RPBE predicts that H diffusing along the Rh(111)/TiN(111) CSL interface (Ti termination) (matched at 16:13 surface cells, rotated by 13.9°, TiN strained by -0.4% and -0.4%) (remark: the same calculation in r2SCAN missed its lab check; an idealized interface) has an Em(H_i) along [-101] of 0.47 eV and an Em(H_i) along [1-21] of 0.47 eV.

DFT-r2SCAN gives hydrogen diffusing through bulk ruthenium (remark: this method missed its lab check) a migration barrier of the interstitial H of 0.52 eV.

RPBE gives H GB diffusion in bcc Mo (along the Σ3(111)[1-10] STGB) (remark: the same calculation in r2SCAN missed its lab check) an Em(H_i) along [1-10] of 0.55 eV and an Em(H_i) along [11-2] of 0.55 eV.

DFT-r2SCAN gives diffusion of hydrogen along the Σ3 (112)[1-10] symmetrical tilt grain boundary in face-centered cubic rhodium (remark: this method missed its lab check) an Em(H_i) along [1-10] of 0.09 eV and an Em(H_i) along [11-1] of 0.63 eV.